First-principles data

Formula  Space group  Functional  Remark  Enthalpy of mixing ΔH_mix with respect to pure Fm-3m aluminum and Fm-3m indium [meV atom⁻¹]
Al3In  #221  SevenNet-0 (machine-learned potential)  -  162.1
AlIn3  #221  DFT-PBEsol  doubtful: the cell and its end members may not have kept one structure  107.6